cubic BAs in F-43m, Sn on B's site, in its lowest form at each charge | DD-r2SCAN (remark: not checked against measurements) | Ω_rel at q = 0 23.8 Å3 | strain derivative of the formation energy in charge state 0 under tensile biaxial strain in the (001) plane -332 meV/% | ∂E_form/∂ε for [110] uniaxial loading with free lateral relaxation, tensile strain positive, charge 0 -163 meV/%
amorphous La2Si2O7, one H2O molecule, at one cell's bottleneck, in a ring of 2 La, 3 Si and 5 O atoms, centred 1.6 Å from the nearest atom of the undisturbed glass, closest contact H to O 1.39 Å | r2SCAN+rVV10 (remark: a learned potential made the glass; bonds of the glass change; for the intact gas, which may also react with the glass; a lower path may be missing) | jump distance 2.4 Å | largest net atomic displacement in the glass network on barrier crossing 0.9 Å | saddle-point energy of that single hop relative to its higher-energy endpoint (lower-precision settings) 0.24 eV | activation energy for that single hop out of the deeper well (coarser computational settings) 1.01 eV
the gas-phase protolysis Ni(CH2CHCH2)2 + HBr → Ni(CH2CHCH2)Br + CH3CHCH2 | transition-state theory with Eckart tunneling on r2SCAN-D4//ωB97X-D3(BJ) (remark: the same calculation in ωB97M-V missed its lab check on rates) | log10 of the bimolecular rate constant in cm³/(molecule·s) at 100 °C (high-pressure limit) -12.8 | log10 of the bimolecular rate constant in cm³/(molecule·s) at 200 °C (high-pressure limit) -12.8 | log10 of the bimolecular rate constant in cm³/(molecule·s) at 300 °C (high-pressure limit) -12.8 | log10 of the bimolecular rate constant in cm³/(molecule·s) at 400 °C (high-pressure limit) -12.8
hydroxylated monoclinic HfO2(-111), with 2.3 terminal OH, 2.3 bridging OH and 2.3 H2O per nm², O atom (bonded to H and C; donating an H bond to O) of intact adsorbed HCOOH, coverage 0.76 per nm² | HSE06 ΔSCF on r2SCAN+rVV10 geometries (remark: its lab check passed, but had no case like this; at best metastable, as a reacted form is lower) | BE(O 1s) relative to E_vac of the surface prior to adsorption (single-line experimental calibration) 538.20 eV | oxygen 1s core-electron binding energy shift (ΔCEBE) from the same level in the substrate 3.48 eV